First-principles data

r²SCAN+rVV10 + harmonic transition-state theory on rescaled rev-vdW-DF2 geometries and vibrations gives fluorine ingress at the (0001) face of ruthenium (1.7 F atoms/nm², from its most stable site on the surface to that 2.15 to 4.3 Å deep) (remark: not checked against measurements) a base-10 logarithm of the rate constant in s⁻¹ at 200 °C of -72.9, a base-10 logarithm of the rate constant in s⁻¹ at 300 °C of -58.2 and a base-10 logarithm of the rate constant in s⁻¹ at 400 °C of -47.9.
r²SCAN+rVV10 + harmonic transition-state theory on rescaled rev-vdW-DF2 geometries and vibrations predicts that N migration toward the Ni/Si-terminated (111) face of NiSi from just beneath it (axes b < a < c, 1.3 N atoms/nm², from its most stable site 2.15 to 4.3 Å deep to that up to 2.15 Å deep) (remark: not checked against measurements; a whole plane shifted sideways, so it may depend on the slab's size) has a base-10 logarithm of the rate constant in s⁻¹ at 200 °C of 1.6, a base-10 logarithm of the rate constant in s⁻¹ at 300 °C of 3.6 and a base-10 logarithm of the rate constant in s⁻¹ at 400 °C of 5.0.
transition-state theory on r²SCAN-D4//PBE0-D3(BJ) with Lindemann falloff gives the gas-phase reaction vtms → Si(CH2)(CH3)2 + C2H4 (vtms: vinyltrimethylsilane, SiC5H12) (remark: the same calculation in ωB97M-V missed its lab check on main-group rates) a log10 k(T, p) in s⁻¹ for T = 300 °C, p = 100 Pa, bath gas N2 of -17.1.
RPBE + harmonic transition-state theory on rescaled rev-vdW-DF2 geometries and vibrations predicts that subsurface O migration toward the Si-terminated (112) surface of tetragonal-phase WSi2 (the most weakly bound atom of an adsorbed layer of 9.7 O atoms/nm² (8 per cell), with the others left on the surface, from its most stable site up to 2.15 Å deep to that on the surface) (remark: not checked against measurements; the layer reconstructs the surface, and other reconstructions may be lower; metastable, as a structure with another adatom moved lies lower) has a base-10 logarithm of the rate constant in s⁻¹ at 200 °C of 11.3, a base-10 logarithm of the rate constant in s⁻¹ at 300 °C of 11.6 and a base-10 logarithm of the rate constant in s⁻¹ at 400 °C of 11.9.